Computed values

compound; case; theory; remark; result
interstitial F at the coincidence interface of C54 TiSi2(001) with bcc Ta(110); solute coverage of one atom per 1.18 nm², 6 surface cells matched to 15, twisted by 10.7°, Ta under 1.6% and 0.2% strain, shortest axis taken as a and longest as c; r²SCAN; "not checked against measurements; an idealized interface, with no sites tried inside the Ta"; segregation energy from an interstitial site in bulk TiSi2 (negative if bound) (most stable site) -1.92 eV
interstitial N at the coincidence interface of C54 TiSi2(001) with Ta-terminated WC-type TaN(0001); solute density one per 1.38 nm², 7:19 coincidence cell, 4.2° rotation, TaN strained by -1.2% and -1.8%, cell setting with a shortest and c longest; RPBE; "not checked against measurements; an idealized interface, with no sites tried inside the TaN"; segregation energy from an interstitial site in bulk TiSi2 (negative if bound) (most stable site) -2.16 eV
N interstitial at the (101) twin boundary of C54-type TiSi2; Γ = 1/0.80 atoms/nm², orthorhombic axes labelled so that a < b < c; GGA-PBEsol; not checked against measurements; segregation energy from an interstitial site in bulk TiSi2 (negative if bound) (most stable site) -0.54 eV
interstitial B at the coincidence interface of C54 TiSi2(001) with Si-terminated 3C-SiC(111); one solute atom per 0.59 nm², matched at 3:7 surface cells, rotated by 10.7°, SiC strained by 1.6% and 1%, with a the shortest axis and c the longest; r²SCAN; "not checked against measurements; an idealized interface, with no sites tried inside the SiC"; segregation energy from an interstitial site in bulk TiSi2 (negative if bound) (most stable site) -0.30 eV
interstitial H at the coincidence interface of C54 TiSi2(001) with two sheets of graphene; one solute atom per 0.59 nm², matched at 1:4 surface cells, rotated by 0.1°, graphene strained by -2.8% and -3.4%, with a the shortest axis and c the longest; r²SCAN+rVV10; "not checked against measurements; an idealized interface, with no sites tried inside the graphene"; segregation energy from an interstitial site in bulk TiSi2 (negative if bound) (most stable site) -0.75 eV
interstitial N at the metastable form of the coincidence interface of C54 TiSi2(001) with N-terminated TiN(111); solute density one per 1.38 nm², 7:19 coincidence cell, 4.2° rotation, TiN strained by -3.1% and -3.6%, cell setting with a shortest and c longest; GGA-PBEsol; "not checked against measurements; an idealized interface, with no sites tried inside the TiN; the clean interface may be only metastable"; segregation energy from an interstitial site in bulk TiSi2 (negative if bound) (most stable site) -1.65 eV
interstitial C at the metastable form of the coincidence interface of C54 TiSi2(001) with N-terminated wurtzite AlN(000-1); one solute atom per 0.79 nm², matched at 4:9 surface cells, rotated by 0.1°, AlN strained by 2.5% and 1.9%, with a the shortest axis and c the longest; RPBE; "not checked against measurements; an idealized interface, with no sites tried inside the AlN; the clean interface may be only metastable"; segregation energy from an interstitial site in bulk TiSi2 (negative if bound) (most stable site) -1.93 eV
interstitial O at the coherent interface of C54 TiSi2(001) with O-terminated α-quartz SiO2(0001); most stable interstitial site, one solute atom per 0.59 nm², matched at 1:1 surface cells, rotated by 0.1°, SiO2 strained by -2.9% and -3.4%, with a the shortest axis and c the longest; r²SCAN; "not checked against measurements; an idealized interface, with no sites tried inside the SiO2"; segregation energy from an interstitial site in bulk TiSi2 (negative if bound) -2.89 eV